Formula; Symmetry; Functional; Remark; Conduction-band effective mass [m0]
F₆LaPbRb; P3; PBEsol; doubtful; 2.07
Mg2FeH6; Fm-3m; LDA; -; 0.85
Mg3Zn2SeTe4; R3m; HSE06; -; 0.19
ordered AlP₀.₂₅As₀.₂₅Sb₀.₅; P3m1; r2SCAN+D3(BJ)-ATM; -; 0.24
Cs2Sr2BiAs; P4mm; PBEsol; -; 0.18
lithium indate; R3m; TM; -; 0.32
BCl₂KSe₃Zn₂; R32; r2SCAN; -; 1.51
ordered Cs₀.₅Li₀.₅H₂N; Pm; rMS-RPBEl; -; 0.48